Simulation summary

formula  case  theory  remark  result
aqueous-phase Al–O bond scission by HF + H3O⁺ in the Al2O3 model cluster Al(OH)F(H2O)-OAl(OH)2(H2O)  3 further explicit waters, etchant at 1 mol/L, its parts already together, a path on which the metal first binds the new group  PBE0-D3(BJ)/SMD//B3LYP-D4  this method missed its lab check; the change with temperature is unreliable; the metal has fewer neighbors than in many solids, so may react far more easily than its film; the metal may hold too few waters; ωB97M-V's barriers on metals are below measured ones; forms with a further bridge, which can be much lower, were left out  log10 of the Eyring rate per bond in s⁻¹ (80 °C, 1 mol/L of preassociated etchant) 5.8
N in place of one Al atom 2.2 Å below the Al/Rh-terminated RhAl(110) surface  N relaxes off the site  BEEF-vdW on rescaled rev-vdW-DF2 geometries  the same calculation in rev-vdW-DF2 missed its lab check on pure metals  substitution energy (N taken from gaseous NH3 minus 3/2 H2, Al returned to solid Al) 5.21 eV; segregation energy (from the like site 4.3 Å deep, negative if this site is favored) -0.64 eV
the aqueous cleavage of the Ge-Ge bond of GeH2F-GeH3 (a cluster model of germanium) by OH⁻  3 further explicit waters, etchant at 1 mol/L, associative path  LC-ωPBE-D3(BJ)/SMD//B3LYP-D4  this method missed its lab check; no saddle was found, so a constrained structure stands in for it; in ωB97M-V/SMD it lies below a neighboring minimum, so is no barrier from that side  Gibbs energy of the first transition state relative to the separated reactants (Ge-O forms, 25 °C) 30.8 kJ/mol
β-Si3N4(0001) with 6.0 OH/nm² and 6.0 NH/nm²  MoO2Cl2 adsorbed on a full inhibitor layer of (dimethylamino)trimethylsilane (bound by SiMe3(NMe2) + H* → SiC3H9* + C2H7N; 2.0 per nm²), less one molecule per cell,, 1.50 nm² cell, gas at 10 Pa  transition-state theory on HSE06-D3(BJ)//r2SCAN+rVV10  not checked against measurements; the slab has a lower form; with estimated vibrations  log10 of the equilibrium fractional coverage by the intact molecule, ignoring reactions (400 °C) -6.4
gas-phase reaction Hf(NMe2)3(OEt) → Hf(NMe2)3 + OEt  -  a collision-limit estimate on ωB97M-V//PBE0-D3(BJ)  not checked against measurements  log10 of an upper bound on the high-pressure rate constant in s⁻¹ (200 °C) -36.8; log10 of an upper bound on the high-pressure rate constant in s⁻¹ (300 °C) -27.0; log10 of an upper bound on the high-pressure rate constant in s⁻¹ (400 °C) -20.1
Ru(0001)-(2×2) with 0.25 ML of O in hcp sites  C atom (bonded to 3 H and C; one of 3 alike) of intact adsorbed (2,4-dimethylpentadienyl)(ethylcyclopentadienyl)ruthenium, coverage 0.99 per nm²  PBEsol ΔSCF on r2SCAN+rVV10 geometries  not checked against measurements; the hole is probably overscreened in this small cell  core-level C 1s binding-energy shift (relative to C bonded to 3 H and C in gaseous Ru(EtCp)(dmpd), 1.51 Å from its heavy neighbour, after adding the adsorbate-free surface's work function) -0.19 eV
InGaZnO4 in a low-density amorphous state at 5.53 g/cm³  O atom (bonded to 2 In and 1 Ga; 3.40 Å from the defect) at an O vacancy (charge +2; the missing O was bonded to 2 In and 1 Ga; nearest metals In at 2.2 Å, Ga at 2.3 Å, In at 2.4 Å, In at 3.3 Å and Ga at 3.6 Å)  r2SCAN meta-GGA  not checked against measurements; a learned potential made the glass; without the cell's charged background, about 0.2 eV higher per unit of positive charge; with the core hole its sign may differ  initial-state O 1s binding-energy shift (relative to its element's mean in the defect-free film) 0.10 eV; initial-state O 1s binding-energy shift (relative to the same atom without the defect) -0.01 eV
Al(Me-amd)I adsorbed on Al/Co-terminated CoAl(110)  Me-amd: N,N'-dimethylacetamidinate  r2SCAN+rVV10//rev-vdW-DF2  the same calculation in rev-vdW-DF2 missed its lab check; a bond is so stretched that an adsorbate may be little more than its pieces; the slab's lower magnetic state isn't used  formation energy (against Al(s), CH4(g), NH3(g), HI(g) and H2(g)) -0.25 eV
amorphous Si2N2O substrate exposing 1.7 NH2, 3.4 OH and 3.4 NH sites per square nanometer  reaction N-H* + Ru(tmm)(CO)3 → N-Ru(CO)3(tmm·H)* (Ru(tmm)(CO)3 = tricarbonyl(trimethylenemethane)ruthenium), 1.18 nm² cell  ωB97M-V//r2SCAN+rVV10  r2SCAN+rVV10 missed its lab check on barriers; a lower path may exist; its edge-sharing tetrahedra may be unusually reactive; one patch of a glass that a learned potential made; the slab has a lower form  activation barrier (from the adsorbed state) 1.77 eV; transition-state energy (relative to the separated reactants) 1.00 eV
non-crystalline Ga-Zn oxide of metal composition Ga:Zn = 1:5  Zn atom (bonded to 4 O; 3.57 Å from the defect) at an O vacancy holding one H (charge -1; as H on metal; the missing O was bonded to 2 Ga and 1 Zn; nearest metals Ga at 1.7 Å, Zn at 1.8 Å, Ga at 2.5 Å, Zn at 3.1 Å and Zn at 3.3 Å)  LAK on r2SCAN geometries  such values missed their lab check; a learned potential made the glass; metals trap two of the electrons, and in HSE06 such forms are almost never as stable as charge +1  quadrupole coupling C_Q of ⁶⁷Zn 26.5 MHz
gaseous ZrC17H34O6 in the saturated vapor over solid Zr2(C8H13O3)2(OiPr)6 (C8H13O3 has SMILES CC([O-])=CC(=O)OC(C)(C)C)  molecular crystal, space group P-1, 2 formula units per primitive cell  PBE0-D4//rev-vdW-DF2  the same calculation in rev-vdW-DF2 missed its lab check on differences between like compounds; melting and decomposition are ignored; this method overstates metal-organics' vapor pressures, on average over tenfold; a very soft mode may overstate the entropy and pressure  mole fraction (at the temperature where the vapor pressure is 1 Torr) 0.40
gas-phase dissociative ionization e⁻ + PH(tBu) → PH + tBu⁺ + 2 e⁻  -  B2GP-PLYP-D3(BJ)//ωB97X-D3(BJ)  not checked against measurements  thermochemical threshold energy at 0 K 9.24 eV
gas-phase reaction Sb(tBu)3 → Sb(tBu)2 + tBu  -  PBE0-D3(BJ)  -  bond dissociation enthalpy at 298 K 182.7 kJ/mol; reaction entropy at 298 K and 1 bar 224 J/(mol K)
Ru(NH2) + Cl⁻ channel of DEA to gaseous RuCl(NH2)  -  B2GP-PLYP-D3(BJ)//ωB97X-D3(BJ)  not checked against measurements  thermochemical threshold energy at 0 K 0.57 eV
a free-standing (100) film of 8 cation layers cut from tetragonal (P42/nmc) ZrO2  indexed on a 3.6 × 3.6 × 5.2 Å cell, with 3 × (O replaced by 2 F) on each face per 37 Å² cell  r2SCAN+rVV10  not checked against measurements; it may have no barrier to the lower form; only metastable  mean cation Bader charge in cation layer 7 (counted from the face with the higher vacuum level) 2.72 e; mean cation Bader charge in cation layer 8 (counted from the face with the higher vacuum level) 2.75 e
interstitial hydrogen in amorphous indium gallium zinc oxide (In:Ga:Zn = 1:4:1)  174-atom sample no. 3  DD-PBE0 + transition-state theory with r2SCAN prefactors  a learned potential made the glass; the activation energy is too high, to judge by measurements  log10 of the defect's diffusivity in cm²/s (at 100 °C, Fermi level at the conduction band minimum, with trapping at charge -1) -26.0; log10 of the defect's diffusivity in cm²/s (at 200 °C, Fermi level at the conduction band minimum, with trapping at charge -1) -20.6; log10 of the defect's diffusivity in cm²/s (at 300 °C, Fermi level at the conduction band minimum, with trapping at charge -1) -17.2; log10 of the defect's diffusivity in cm²/s (at 400 °C, Fermi level at the conduction band minimum, with trapping at charge -1) -14.7
clean tungsten (110) surface  reaction [C5H4N]* + Hf(NMe2)4 → NMe2* + [C5H4N]Hf(NMe2)3* (Hf(NMe2)4 = tetrakis(dimethylamido)hafnium) at a full inhibitor layer of pyridine (bound by pyridine → C5H4N* + ½ H2; 4.7 per nm²), less one molecule per cell,, 1.48 nm² cell  r2SCAN+rVV10  not checked against measurements  reaction energy (from the separated reactants to the adsorbed products) -0.84 eV
Sr/Sn co-substituted wurtzite GaN with cation-site fractions of 8.33% Sr and 8.33% Sn  stress-free, one quasi-random Ga40Sr4Sn4N48 cell  r2SCAN+rVV10  -  volume per cation site 24.46 Å³; c/a ratio 1.619; mean internal parameter u 0.3789
PF3-covered Co/Si-terminated CoSi(100)  1.17 nm² cell  r2SCAN+rVV10//rev-vdW-DF2  not checked against measurements; at best metastable in rev-vdW-DF2; a forced packing, past saturation; the slab's lower magnetic state isn't used  mean adsorption energy per adsorbate (negative if bound) (6.0 per nm²) -1.75 eV
amorphous Al2O3 with 7.2 OH/nm²  reaction O-H* + Mo(NMe2)4 → O-Mo(NMe2)3* + HNMe2 (Mo(NMe2)4 = tetrakis(dimethylamido)molybdenum) at a full inhibitor layer of bis(dimethylamino)dimethylsilane (bound by SiMe2(NMe2)2 + H* → SiC4H12N* + C2H7N; 1.8 per nm²), less one molecule per cell,, 1.11 nm² cell  optB88-vdW//r2SCAN+rVV10  not checked against measurements; its electronic state is in doubt; one patch of a glass that a learned potential made; the slab has a lower form  reaction energy (from the separated reactants to the separated products) -0.56 eV
dissociation of adsorbed CH3N(CH3)CH2CH2NCH3 into adsorbed CH3NCH2CHN(CH3)CH3 and H on the Ni/Si-terminated NiSi(111) surface  -  r2SCAN+rVV10//rev-vdW-DF2  the same calculation in rev-vdW-DF2 missed its lab check  activation barrier from the adsorbed reactant 1.21 eV
one Ru-for-Al substitution 2.8 Å deep in RuAl(100) with Al termination  -  rev-vdW-DF2  magnetic, but relaxed without spin  height of Ru above the clean surface's top atoms -2.88 Å; displacement of Ru from the lattice site 0.07 Å; distance from Ru to the nearest Ru 2.56 Å; distance from Ru to the nearest Al 2.89 Å; Bader charge of Ru -0.10 e; largest displacement of a host atom 0.05 Å
amorphous InGaZnO_x (In/Ga/Zn molar ratio 1/2/1)  O atom (bonded to 2 In, 1 Ga and 1 Zn; 3.83 Å from the defect) at an O vacancy holding one H (charge -1; as H on metal; the missing O was bonded to 2 In and 1 Ga; nearest metals Ga at 1.6 Å, In at 1.9 Å, In at 2.3 Å, In at 3.2 Å and Zn at 3.3 Å)  LAK on r2SCAN geometries  such values missed their lab check; a learned potential made the glass; metals trap two of the electrons, and in HSE06 such forms are almost never as stable as charge +1  quadrupole coupling C_Q of ¹⁷O -3.44 MHz
fragmentation of surface-bound Mo(N(CH3)2)2 into the adsorbates Mo(N(CH3)2) and N(CH3)2 on the molybdenum (321) face  -  harmonic transition-state theory on rev-vdW-DF2  this method missed its lab check on barriers  log10 of the forward rate constant in s⁻¹ (200 °C) 8.5; log10 of the forward rate constant in s⁻¹ (300 °C) 9.2; log10 of the forward rate constant in s⁻¹ (400 °C) 9.7; log10 of the backward rate constant in s⁻¹ (300 °C, per site at unit coverages) 5.4